Task: estimate the PBEsol, with HSE06's band energies result for MgHgSi2P4 (space group I-4) (carriers: both).
Answer: acoustic-phonon resistivity share ρ_ac/ρ for electrons (nearest 5%) 10 %, m*_DOS (electrons, HSE06 bands) 0.57 m_e, weighted hole mobility μ(m*_DOS/m_e)^(3/2) 74 cm² V⁻¹ s⁻¹, hole momentum relaxation time 31 fs, magnitude of the thermoelectric power α for hole doping of 10¹⁸ cm⁻³ within that model 510 μV K⁻¹ and hole DOS effective mass from the HSE06 band structure 1.09 m_e

Task: estimate the PBEsol, with HSE06's band energies result for ZnAl2GeSb4 (space group I-42m) (carriers: both).
Answer: acoustic-phonon resistivity share ρ_ac/ρ for electrons (nearest 5%) 10 %, m*_DOS (electrons, HSE06 bands) 0.41 m_e, hole mobility along the highest-mobility axis (full matrix elements) 830 cm² V⁻¹ s⁻¹, μ_h ⊥ c (tetragonal, trigonal or hexagonal) 790 cm² V⁻¹ s⁻¹, μ_h along c (tetragonal, trigonal or hexagonal) 830 cm² V⁻¹ s⁻¹ and weighted hole mobility μ(m*_DOS/m_e)^(3/2) 280 cm² V⁻¹ s⁻¹

Task: estimate the PBEsol, with HSE06's band energies result for cadmium phosphorus triselenide (space group R-3).
Answer: acoustic-phonon resistivity share ρ_ac/ρ for electrons (nearest 5%) 0.00 %, momentum relaxation time τ_m of electrons 28 fs, electron mobility μ_e along the most favorable axis, from full electron–phonon matrix elements 290 cm² V⁻¹ s⁻¹, absolute value of the Seebeck coefficient S at n = 10¹⁸ cm⁻³ (n-type, same model) 320 μV K⁻¹, m*_DOS (electrons, HSE06 bands) 0.27 m_e and basal-plane electron mobility 290 cm² V⁻¹ s⁻¹

Q: What does PBEsol, with HSE06's band energies give for BeCdSn2P4 (space group I-4)?
A: The acoustic-phonon resistivity share ρ_ac/ρ for electrons (nearest 5%) is 0.00 %, the momentum relaxation time τ_m of electrons is 100 fs, the electron mobility μ_e along the most favorable axis, from full electron–phonon matrix elements is 760 cm² V⁻¹ s⁻¹, the absolute value of the Seebeck coefficient S at n = 10¹⁸ cm⁻³ (n-type, same model) is 360 μV K⁻¹, the m*_DOS (electrons, HSE06 bands) is 0.50 m_e and the electron mobility perpendicular to the c axis in a tetragonal, trigonal or hexagonal crystal is 760 cm² V⁻¹ s⁻¹.

Task: estimate the PBEsol, with HSE06's band energies result for 2H-MoS2 (space group P63/mmc) (carriers: electrons).
Answer: acoustic-phonon resistivity share ρ_ac/ρ for electrons (nearest 5%) 20 % and m*_DOS (electrons, HSE06 bands) 2.97 m_e

Task: estimate the PBEsol, with HSE06's band energies result for tungsten sulfoselenide (space group P-6m2) (carriers: electrons).
Answer: acoustic-phonon resistivity share ρ_ac/ρ for electrons (nearest 5%) 40 % and m*_DOS (electrons, HSE06 bands) 1.46 m_e

Q: What does PBEsol, with HSE06's band energies give for GeSiC2 (space group P-4m2) (carriers: electrons)?
A: The acoustic-phonon resistivity share ρ_ac/ρ for electrons (nearest 5%) is 30 % and the m*_DOS (electrons, HSE06 bands) is 0.45 m_e.

Q: What does PBEsol, with HSE06's band energies give for BaSrB4C4 (space group I422) (carriers: electrons)?
A: The acoustic-phonon resistivity share ρ_ac/ρ for electrons (nearest 5%) is 10 % and the m*_DOS (electrons, HSE06 bands) is 1.15 m_e.

Q: What does PBEsol, with HSE06's band energies give for Zn4SiO6 (space group I-4) (carriers: electrons)?
A: The acoustic-phonon resistivity share ρ_ac/ρ for electrons (nearest 5%) is 5 % and the m*_DOS (electrons, HSE06 bands) is 0.31 m_e.

Task: estimate the PBEsol, with HSE06's band energies result for magnesium tetraboride (space group Pnma).
Answer: acoustic-phonon resistivity share ρ_ac/ρ for electrons (nearest 5%) 5 %, momentum relaxation time τ_m of electrons 28 fs, electron mobility μ_e along the most favorable axis, from full electron–phonon matrix elements 170 cm² V⁻¹ s⁻¹, absolute value of the Seebeck coefficient S at n = 10¹⁸ cm⁻³ (n-type, same model) 520 μV K⁻¹, m*_DOS (electrons, HSE06 bands) 1.78 m_e and n-type weighted mobility μ_n(m_d*/m_0)^(3/2) 220 cm² V⁻¹ s⁻¹

Task: estimate the PBEsol, with HSE06's band energies result for CdI2-type silicon disulfide (carriers: electrons).
Answer: acoustic-phonon resistivity share ρ_ac/ρ for electrons (nearest 5%) 25 % and m*_DOS (electrons, HSE06 bands) 2.38 m_e

Task: estimate the PBEsol, with HSE06's band energies result for K2Ge2O3 (space group R-3m) (carriers: both).
Answer: acoustic-phonon resistivity share ρ_ac/ρ for electrons (nearest 5%) 0.00 %, m*_DOS (electrons, HSE06 bands) 0.48 m_e, hole mobility along the highest-mobility axis (full matrix elements) 160 cm² V⁻¹ s⁻¹, μ_h ⊥ c (tetragonal, trigonal or hexagonal) 160 cm² V⁻¹ s⁻¹, μ_h along c (tetragonal, trigonal or hexagonal) 120 cm² V⁻¹ s⁻¹ and weighted hole mobility μ(m*_DOS/m_e)^(3/2) 22 cm² V⁻¹ s⁻¹